DFT results

We ran r2SCAN on the W/AlGaAs$_{2}$(001) metal-semiconductor junction and found that its interfacial energy γ is 2.13 J/m2. We ran r2SCAN+rVV10 with HSE06 band edges on a cubic Ir(110) contact on rock-salt MgO(100), lattice match 2 (remark: this method failed a lab check: a barrier's change between two metals on one substrate) and found that its barrier height Φ$_{Bn}$ is 3.41 eV and its barrier height Φ$_{Bp}$ is 3.28 eV. We ran r2SCAN+rVV10 with HSE06 band edges on the cubic ZnS(110)/hexagonal AlN(11-20) heterojunction and found that its VBO (ZnS relative to AlN) is 0.690 eV and its CBO (ZnS relative to AlN) is -1.55 eV. We ran r2SCAN+rVV10 with HSE06 band edges on Pna21 MgGeN2(100) on P63mc ZnO(10-10), fit 2 and found that its VBO (MgGeN$_{2}$ relative to ZnO) is 0.343 eV and its CBO (MgGeN$_{2}$ relative to ZnO) is 1.99 eV.